DFT results

Co$_3$N$_4$ [Fd$\bar{3}$m, No. 227], keeping the Co$_3$O$_4$ lattice
functional: WC
remark: doubtful
density of states within about 0.4 eV of the Fermi level: 0.837 states/eV per atom

SrTiO3 [P4mm], +0.8% biaxial strain in the (001) plane
functional: HSE06
computed band gap: 3.31 eV
experiment: unstrained SrTiO3 (Pm-3m): band gap = 3.2 eV (298 K)

Ge$_3$C [P3m1, No. 156], -1.2% biaxial strain parallel to (10$\bar{1}$0)
functional: RPBE
density of states within about 0.2 eV of the Fermi level: 0.096 states/eV per atom

HfZr$_6$VN$_8$ [P2/m, No. 10]
functional: PBEsol
mean distance from the V site to its 6 nearest neighbours: 2.193 Å

Pb$_6$SSe$_3$Te$_2$ [Pm, No. 6], uniaxial [001] strain of +1.5%
functional: LDA
computed smallest direct gap: 0.218 eV

gray tin (Sn), -0.5% biaxial strain parallel to (111)
functional: MACE-MPA-0 (machine-learned potential)
energy relative to the unstrained cell: 0.286 meV/atom
mean in-plane stress, positive in tension: -0.259 GPa

ScGe$_2$SbTe$_5$ [P3m1, No. 156], -0.8% biaxial strain parallel to (0001)
functional: B3LYP
remark: doubtful: it includes the strain energy of another functional's geometry
energy relative to the unstrained cell: 3.278 meV/atom

Ga3AlN4 [Cm], Cm order with 33% unlike pairs
functional: GFN1-xTB (tight binding)
volume: 12.8 Å³/atom

In$_2$Ag$_4$Cl$_5$Br [P3m1, No. 156]
functional: PBE
volume: 32.4 Å³/atom

GaInO$_3$ [P6$_3$/mmc, No. 194]
functional: LDA
computed smallest direct gap: 1.830 eV
experiment: GaInO3 (β-Ga2O3 type, C2/m): band gap = 3.3 eV (approximate)

HfZr$_2$GeO$_8$ [P2/m, No. 10]
functional: RPBE
electron effective mass: 0.65 m_e

HfOS [P213]
functional: PBEsol
remark: without LO-TO splitting
highest zone-center phonon: 606 cm-1

LaYCo$_4$P$_4$ [C2/m, No. 12], -1% biaxial strain parallel to (001)
functional: SevenNet-0 (machine-learned potential)
volume: 14.5 Å³/atom

MnFeCo2Ni4 [Pmm2]
functional: MEAM (force field)
bulk modulus: 193 GPa

ordered PtS$_{0.75}$Se$_{1.25}$ [P3m1, No. 156], -1.6% biaxial strain parallel to (0001)
functional: LDA
computed band gap: 0.00 eV

elpasolite Cs$_2$LiLaCl$_6$ [Fm$\bar{3}$m, No. 225]
functional: PBE+D3
computed band gap: 4.59 eV